Calculated properties

When an In atom (bonded to 5 O at 2.07 to 2.34 Å) in melt-quenched amorphous InGaZnO<sub>4</sub> (quench rate 270 K/ps) (defect-free, quenched sample 8) is calculated with LAK on r²SCAN geometries (remark: such values missed their lab check, which had only other elements; a learned potential made the glass), the C_Q(¹¹⁵In) is 209 MHz.
When the short-circuited Ru(0001)/Pca2_1-Hf<sub>0.5</sub>Zr<sub>0.5</sub>O<sub>2</sub>(111)/Ru(0001) heterostructure (6 cation planes thick, ordered alloy, hcp Ru strained to fit the film, abrupt single-domain model, polarization counted from cubic fluorite, with Nb in place of all the outermost cations and 1/2 O added for each outermost cation at its top interface, polarized toward the top interface) is calculated with PBEsol on r²SCAN+rVV10 geometries (remark: the same calculation in HSE06 missed its lab check; the film became distorted at an interface), the electron barrier Φ<sub>e</sub> at the interface with negative bound polarization charge is 1.64 eV, the conduction-band offset from the electrode Fermi level (P toward the interface) is 1.53 eV, the E<sub>F</sub> − E<sub>V</sub> at the interface that the polarisation points away from is 2.44 eV and the Schottky barrier for holes Φ<sub>Bp</sub> (P toward the contact) is 2.56 eV.
When a 4-atom W cluster on monolayer 1T-HfS2 (unreacted with the surface) is calculated with rev-vdW-DF2 (remark: the same calculation in r2SCAN+rVV10 missed its lab check; rests on an intact structure that is metastable against reacting with the surface; the flat form isn't level), the energy of the heaped or upright form less the flat-lying form is -0.25 eV.
We ran ωB97X-D3(BJ) on the gas-phase reaction HF + cyclo[NHSiH2NHSiH2] → NH2SiH2NHSiH2F (second reactant: a molecular model of a silazane ring of two Si; surface modeled: silicon nitride) and found that its first reactant's reacting H–F bond length is 0.93 Å and its first-reactant Mayer bond order for the H–F bond that undergoes reaction is 0.97.
We ran r²SCAN molecular dynamics on one impact of a neutral 25 eV Cl atom on bare W(110) (incident along the normal, on a line that passes 0.87 Å from W at the top and 0.84 Å from W 2.1 Å below the top, slab at 0 K) (remark: not checked against measurements; one trajectory, not a mean) and found that its number of slab bonds that remain broken is 0.00.
We ran PBEsol ΔSCF on r²SCAN geometries on a nearest-neighbor V<sub>N</sub>–In<sub>Ga</sub> pair in wurtzite GaN (space group P6<sub>3</sub>mc) (charge +1, atom: N with 3 Ga at 1.92 to 1.94 Å and 1 In at 2.16 Å, 2.2 Å from the defect) (remark: such values missed their lab check) and found that its N 1s core-level shift relative to the perfect crystal is 0.09 eV.
When the gas-phase reaction Ge(nPr)Cl3 → GeCl3 + nPr is calculated with PBE0-D3(BJ), the reactant Ge-C distance to the leaving group is 1.929 Å, the total Wiberg-Mayer bond index to the leaving ligand is 0.88, the relaxed force constant of the cleaved bond, before cleavage is 262 N/m, the total Bader charge of the departing ligand in the reactant complex is -0.21 e and the bond snapping energy (electronic, unrelaxed fragments) is 350 kJ/mol.
We ran r2SCAN on In substituting for Ru at the (10-11) coherent twin boundary in hexagonal Ru (space group P6<sub>3</sub>/mmc) (remark: not checked against measurements) and found that its segregation energy at the smaller site in the fault plane (negative = bound) is -0.075 eV and its segregation energy at the lowest-energy site near the fault (negative = bound) is -0.239 eV.